First-principles data

We ran rev-vdW-DF2 on HMe-amd adsorbed on Sc/Si-terminated ScSi(010) (axes c < a < b) (HMe-amd: N,N'-dimethylacetamidine) (remark: the program warned about an electronic state) and found that its shortest bond from adsorbate N to surface Sc is 2.00 Å, its shortest bond from adsorbate C to surface Sc is 2.40 Å, its longest C-N bond length within the adsorbate is 1.50 Å and its C-C bond length within the adsorbate is 1.52 Å.